First-principles data

W2S3O3 [Fmmm] by r²SCAN → average bond length from S to its 2 closest atoms 2.340 angstrom
neighborite (sodium magnesium trifluoride), (0 0 1) surface, 10.7 Å film by HSE06@PBE → computed Eg^dir 8.133 eV
MgZn2Te3 [P3m1] by r²SCAN → computed Eg 1.9 eV
Lu8Te [P-62m] by GGA-PBEsol → computed Eg 0.0 eV
TiMo2CrB4 [Amm2] by GGA-PBE → electronic density of states near the Fermi level (within about 0.4 eV) 0.517 states/eV per atom, DOS spin polarization near EF 9.66 %, highest spin moment of any atom 0.418 Bohr magnetons
ordered FeSe0.25Te0.75 [Amm2], isolated sheet, 2 layers by PBE+D3(BJ) → cleavage energy 0.6 J/m2
MnCoPd6 [P4/mmm] by WC → electronic density of states near the Fermi level (within about 0.4 eV) 1.090 states/eV per atom, DOS spin polarization near EF -36.74 %, highest spin moment of any atom 3.835 Bohr magnetons
caesium hexafluorobismuthate (CsBiF6) [R-3], (11-20) surface, 4.1 Å film by SevenNet-0 (machine-learned potential) (remark: doubtful) → surface energy 0.1 J/m2
CsKSnCl6 [F-43m], (110) surface, 3.7 Å film by HSE06@PBE → computed Eg^dir 4.336 eV
La2YNbO7 [Ama2] by WC → hole effective mass (harmonic mean over directions) 1.677 m_e
Mg4S2SeTe(11-20) surface [P3m1], 8.4 Å film by HSE → computed Eg 3.4 eV
AlB2-type VB2 [P6/mmm], (11-20) surface, 7.5 Å film by MS2 → workfunction 5.2 eV [lab value: VB2 (P6/mmm): work function = 3.98 eV (extrapolated to 0 K from linear high-temperature dependence)]
CdNiCl4 [C2/m], isolated sheet, 2 layers by HSEsol → conduction band minimum below the vacuum level 4.4 eV
SnGe2SeTe2 [P3m1] by PET-MAD-S 1.6 (machine-learned potential) → VRH shear modulus G 20.91 GPa, Young's modulus (Voigt–Reuss–Hill average) 50.36 GPa, elastic constant C11 74.09 GPa, elastic constant C12 16.19 GPa, elastic constant C13 20.06 GPa, elastic constant C33 26.13 GPa
ordered Al0.25Ga0.75As(0 1 0) surface [Cm], 6.0 Å film by DFT-LDA → ionization energy 5.6 eV
ordered Cd0.5Zn0.5O [Cm] by GGA-PBE → ΔEf -1.2 eV/atom
zirconium chloronitride (ZrNCl), neutral V_Zr in a sheet, 24-atom cell by revTPSS (remark: doubtful: the run may have ended in a false, metastable or unconverged electronic or spin state) → net μ_spin per cell 4 Bohr magnetons, highest spin moment of any atom 0.496 Bohr magnetons
Ge2SiC3(0 1 0) surface [Cm], 9.6 Å film by GGA-PBE → conduction band minimum below the vacuum level 4.5 eV
Pb2RuTaO6 [P4/mmm] by r²SCAN → magnetization M 0.1 μB per atom
rocksalt lead monoselenide [Fm-3m], Au_Pb, 1 in 16 by AM05 (remark: doubtful) → net μ_spin per cell 0.415 Bohr magnetons, highest spin moment of any atom 0.062 Bohr magnetons
hexagonal Laves phase TaCr2, neutral V_Ta, 36-atom cell, Ta-rich by GGA-PBEsol → E_form 4.9 eV
B2 CuZn(1 1 0) surface, 4.2 Å film by PET-OMat-S (machine-learned potential) → surface energy 1.1 J/m2
WMoGeSi3 [P4mm], neutral Ge-on-Mo antisite, 24-atom cell, from the pure elements by GGA-PBE → E_form 5.1 eV
Si2CGe(1 0 0) surface [Pmn21], 9.9 Å film by GGA-PBEsol → surface energy 0.7 J/m2
zirconium(IV) carbide (ZrC), slab model of the (001) surface, about 12 Å thick, with Ti for the outermost Zr by GGA-PBE → electronic density of states near the Fermi level (within about 0.2 eV) 0.189 states/eV per atom
CoAg(10-10) surface [R-3m], 4.6 Å film by BLYP → electronic density of states near the Fermi level (within about 0.2 eV) 1.409 states/eV per atom, DOS spin polarization near EF -80.71 %, highest spin moment of any atom 1.911 Bohr magnetons
ordered Sb2Se1.5S1.5, isolated sheet by DFT-LDA → ionization energy 5.3 eV
FeB-type YPt [Pnma], (010) surface, 9.0 Å film by GGA-PBEsol → electronic density of states near the Fermi level (within about 0.2 eV) 0.598 states/eV per atom
B2 IrAl [Pm-3m], Cd_Al, 1 in 16 by RPBE (remark: doubtful: it includes the strain energy of another functional's geometry) → ΔE_sub 2.6 eV
Ir6Pt [Immm], Co_Pt, 14.3% Co by GGA-PBEsol → electronic density of states near the Fermi level (within about 0.4 eV) 1.008 states/eV per atom, DOS spin polarization near EF -0.33 %, highest spin moment of any atom 1.451 Bohr magnetons
MoSeTe [R3m] by DFT-LDA → ΔEf -0.4 eV/atom
ordered Sn0.25Ge0.75 [Cm] by GFN1-xTB (tight binding) → cell volume per atom 26 Å³/atom